Task: estimate the HSE06@PBE result for Li4AsH (space group I41/a, tetragonal) (-1.5% strain applied along the [001] axis).
Answer: calculated lowest direct bandgap 2.070 eV

Task: estimate the r2SCAN+D3(BJ)-ATM result for Sc2AlGaN4 (space group Cm, monoclinic).
Answer: E_form -1.5 eV per atom

Q: What does PBE+U give for K3CaNi2F9 (space group P4/mmm, tetragonal)?
A: The net magnetization is 0.0 μB/atom.

Task: estimate the PBE result for ordered Ge0.75Si0.25 (space group Cm, monoclinic).
Answer: cell volume per atom 23 A^3/atom

Q: What does PBE give for Ta4Mo2RuCo (space group R-3m, rhombohedral) (+1% isotropic strain within the (0001) plane)?
A: The net magnetization is 0.1 μB/atom.

Task: estimate the SCAN result for ordered Mg0.5Zn0.5Se (space group P3m1, trigonal) (remark: doubtful: it includes the strain energy of another functional's geometry).
Answer: E_form -1.1 eV per atom

Task: estimate the rev-vdW-DF2 result for WMo2S4Se2 (space group P3m1, trigonal).
Answer: hole effective mass (harmonic mean over directions) 0.950 m_e

Task: estimate the GW (G0W0@PBE) result for 2H-WSe2.
Answer: calculated band gap 1.3 eV
In experiments on it, the band gap is 1.2 eV (n-type).

Task: estimate the WC result for ZnSnCTe (space group I212121, orthorhombic) (biaxially strained by +2% in the (001) plane, cell otherwise fixed).
Answer: calculated band gap 0.0 eV

Q: What does PBEsol give for Ca3Sr (space group P63/mmc) (remark: doubtful)?
A: The N(E) within ~0.2 eV of E_F is 1.174 states/eV per atom.

Q: What does HSE06@PBE give for Al4PSb3 (space group P-4m2) (+3% shear strain between [001] and [110])?
A: The calculated lowest direct bandgap is 1.334 eV.

Task: estimate the MACE-MPA-0 (machine-learned potential) result for InAgOTe (space group P3m1, trigonal) (remark: doubtful: it relaxed to a cell whose proportions differ from the given one's by over 8%; without LO-TO splitting).
Answer: highest optical phonon frequency at Γ 347 cm^-1